Computed values

We ran hybrid DFT (HSE06) on GaInO3 [R3m] and found that its theoretical least direct gap is 3.33 eV and its theoretical band gap with spin-orbit coupling is 3.11 eV. In experiments on GaInO3 (β-Ga2O3 type, C2/m), the band gap is 3.3 eV (approximate).

When MgSiSeS2 [Cmc2_1] is calculated with hybrid DFT (HSE06), the theoretical least direct gap is 3.20 eV and the theoretical band gap with spin-orbit coupling is 3.17 eV.

When Tl4P2O7 [P-3m1] is calculated with hybrid DFT (HSE06), the theoretical least direct gap is 3.91 eV and the theoretical band gap with spin-orbit coupling is 3.49 eV.

We ran hybrid DFT (HSE06) on SnPb3Te4 [P4/mmm] and found that its theoretical least direct gap is 0.65 eV.

We ran hybrid DFT (HSE06) on Al2Mg2S5 [P-3m1] and found that its theoretical least direct gap is 3.20 eV.

We ran hybrid DFT (HSE06) on CsRbSn2P2 [Pmc21] and found that its theoretical least direct gap is 1.03 eV and its theoretical band gap with spin-orbit coupling is 0.79 eV.

We ran hybrid DFT (HSE06) on Ta2CrBa2KO9 [P-3m1] and found that its theoretical least direct gap is 4.31 eV and its theoretical band gap with spin-orbit coupling is 4.02 eV.

When KGe3P3 [Pnma] is calculated with hybrid DFT (HSE06), the theoretical least direct gap is 1.81 eV.

When DyTlSe2 [R-3m] is calculated with HSE06+D3 (remark: 4f levels left out), the theoretical least direct gap is 2.50 eV and the theoretical band gap with spin-orbit coupling is 1.50 eV.

We ran hybrid DFT (HSE06) on GeSeS [P42/nmc] and found that its theoretical least direct gap is 1.45 eV and its theoretical band gap with spin-orbit coupling is 1.46 eV.

We ran hybrid DFT (HSE06) on CdMgSi2P4 [Pc] and found that its theoretical least direct gap is 2.53 eV and its theoretical band gap with spin-orbit coupling is 2.46 eV.

We ran hybrid DFT (HSE06) on UMgO2Cl4 [C2/m] and found that its theoretical least direct gap is 3.74 eV and its theoretical band gap with spin-orbit coupling is 3.46 eV.

When LuPaO4 [I41/amd] is calculated with hybrid DFT (HSE06), the theoretical least direct gap is 4.59 eV, the density is 10.43 g/cm³ and the energy above competing phases is -120 meV/atom.

When Cr3Sc2O12 [Pbcn] is calculated with hybrid DFT (HSE06), the theoretical least direct gap is 3.83 eV.

When AlSr2TlO5 [Ima2] is calculated with hybrid DFT (HSE06), the theoretical least direct gap is 0.95 eV, the theoretical band gap with spin-orbit coupling is 0.92 eV, the density is 6.08 g/cm³ and the energy above competing phases is 67 meV/atom.

When Zn2SiO4 [Fd-3m] is calculated with hybrid DFT (HSE06), the theoretical least direct gap is 4.58 eV. Measurements on Zn2SiO4 (willemite, R-3) find a band gap of 5.4 eV.

We ran hybrid DFT (HSE06) on NiGe2O6 [P4_2/mnm] and found that its theoretical least direct gap is 1.63 eV and its theoretical band gap with spin-orbit coupling is 1.62 eV.

When ScY7O12 [R-3] is calculated with hybrid DFT (HSE06), the theoretical least direct gap is 5.93 eV, the density is 4.95 g/cm³ and the energy above competing phases is 3 meV/atom.

When InPO4 [P3_121] is calculated with DFT (r2SCAN), the theoretical least direct gap is 3.91 eV.

When Al2ZnGeP4 [I-4] is calculated with hybrid DFT (HSE06), the theoretical least direct gap is 2.07 eV and the theoretical band gap with spin-orbit coupling is 1.94 eV.

When Hf3GeO8 [I-42m] is calculated with hybrid DFT (HSE06), the theoretical least direct gap is 6.57 eV, the density is 9.44 g/cm³ and the energy above competing phases is 16 meV/atom.

When Bi8O13 [P1] is calculated with hybrid DFT (HSE06), the theoretical least direct gap is 2.54 eV.

When CuNa2SbS4 [I-4] is calculated with hybrid DFT (HSE06), the theoretical least direct gap is 1.88 eV and the theoretical band gap with spin-orbit coupling is 1.88 eV.

We ran r2SCAN+rVV10 on H3OHgF3 [R3c] and found that its theoretical least direct gap is 2.40 eV.

When Ag5IF4 [C2/m] is calculated with hybrid DFT (HSE06), the theoretical least direct gap is 1.20 eV.

We ran r2SCANh on VCuO3 [R3c] and found that its theoretical least direct gap is 1.38 eV, its density is 5.45 g/cm³ and its energy above competing phases is 111 meV/atom.

When orthorhombic InYO3 is calculated with DFT (r2SCAN), the theoretical least direct gap is 3.43 eV.

When Ca4GeTe2 [I-42d] is calculated with hybrid DFT (HSE06), the theoretical least direct gap is 1.78 eV and the theoretical band gap with spin-orbit coupling is 1.50 eV.

When Cu3Bi2YO3Se3 [Pmmn] is calculated with hybrid DFT (HSE06), the theoretical least direct gap is 1.85 eV and the theoretical band gap with spin-orbit coupling is 1.35 eV.

When Sb2TeSe2 [R3m] is calculated with hybrid DFT (HSE06), the theoretical least direct gap is 0.65 eV.

We ran hybrid DFT (HSE06) on Sm2Nd4O9 [C2/m] (remark: 4f levels left out) and found that its theoretical least direct gap is 5.25 eV.

When In2HgO4 [Fd-3m] is calculated with hybrid DFT (HSE06), the theoretical least direct gap is 1.73 eV and the theoretical band gap with spin-orbit coupling is 1.60 eV.